First-principles data

HSE06 run on Cu2ZnIn2S5 (space group No. 20) finished: heat of formation = -0.7 eV/atom
r2SCAN run on LiAg6F12 (space group No. 2) finished: density = 5.54 g/cm^3, formation energy ΔEcp relative to the most competing phases = 47 meV atom⁻¹, cohesive energy Ec = 3.00 eV/atom
r²SCAN, for the best-conducting or the mean polarisation run on TaNi2Te2 (space group No. 62) (remark: above a zero of ε1 at 0.69 eV that is too damped to count) finished: lowest plasmon energy for the most conductive or the average polarisation = 18.42 eV
r2SCAN run on NiAsO3 (space group No. 162) finished: maximum magnetic moment on an individual atom = 1.64 Bohr magnetons, volume magnetization μ0M = 0.00 T, lowest energy among non-FM spin configurations, referenced to FM = -18 meV per magnetic atom
r2SCAN run on Al2GeSe (space group No. 122), (1 0 2)-oriented surface finished: γ_surf = 0.8 J/m2
r2SCAN run on Ho3Cu6Sn5 (space group No. 71) finished: density = 9.16 g/cm^3, formation energy ΔEcp relative to the most competing phases = 27 meV atom⁻¹, density of states at the Fermi energy = 0.26 per eV per atom
r2SCAN run on Y2InGe2 (space group No. 127) finished: heat of formation = -0.8 eV/atom
PBE0 run on Ba3BP3O12 (space group No. 73) finished: ε(0) = 10
Boltzmann equation in r²SCAN run on PbS2 (lead(IV) sulfide) (space group No. 227) finished: κph anisotropy ratio (max/min, 300 K, r2SCAN-BTE) = 1.00, lowest directional κL at 300 K (r2SCAN, phonon BTE) = 2.93 W m⁻¹ K⁻¹, average frequency-normalised phonon broadening at 300 K at the r2SCAN level = 4.0 %, Tr(κL)/3 at 300 K from DFT (r2SCAN) and the Boltzmann transport equation = 2.93 W m⁻¹ K⁻¹
r2SCAN run on In3Se2S2 (space group No. 166) finished: heat of formation = -0.7 eV/atom
r²SCAN+rVV10, for the best-conducting or the mean polarisation run on Sr3MgIn (space group No. 63) finished: lowest plasmon energy for the most conductive or the average polarisation = 9.52 eV
r²SCAN, Reuss's bound at 300 K run on Zr2TcCo (space group Fm-3m) finished: Reuss bulk modulus KR at 300 K (r2SCAN) = 153.5 GPa
r2SCAN run on K2PdC2 (space group No. 164) finished: highest principal lattice thermal conductivity (LTC) at 300 K from an r2SCAN phonon BTE calculation = 15.52 W m⁻¹ K⁻¹
r²SCAN+rVV10 run on Ca4MgSn3 (space group I4/mcm) finished: ρ0λ = 71.7 10⁻¹⁶ Ω m², (ρλ)_min (best transport axis) = 51.8 10⁻¹⁶ Ω m², worst-axis ρλ product = 313.4 10⁻¹⁶ Ω m², net transport spin polarization along the majority-spin direction = 0.00 %
r2SCAN run on Gd2Ru2O7 (space group Fd-3m) finished: heat of formation = -2.4 eV/atom
r2SCAN run on CrGa2 (space group C2/c) finished: heat of formation = 0.0 eV/atom
r²SCAN+rVV10 run on GaAl2N3 (space group No. 36) finished: bulk modulus B = 209 GPa
r2SCAN run on Hf4CdZn (space group No. 65), (1 3 1)-oriented surface finished: γ_surf = 1.8 J/m2
a fit to the RPA's screening (on r²SCAN's bands) run on Mg5(AsO4)3F (space group No. 176) finished: range-separation parameter = 1.41 Å⁻¹
phonons alone in PBEsol, with the spins held in order, at 300 K run on Fe6Ge5 (space group No. 12) finished: mean free path of conduction electrons at 300 K limited by lattice vibrations alone = 2.4 nm, phonon-limited electrical resistivity at 300 K = 173.34 μΩ·cm
r2SCAN run on Na2Sn4O9 (space group No. 165) finished: heat of formation = -1.8 eV/atom
r2SCAN run on Cs2TcF6 (space group No. 164) finished: magnetic moment = 0.0 μ_B/atom
r²SCAN+rVV10 run on Ga4Se3S2 (space group C2/m) finished: shear modulus = 35 GPa, elastic modulus (E) = 87 GPa
r2SCAN run on orthorhombic SRO, (1 2 0)-oriented surface finished: γ_surf = 1.5 J/m2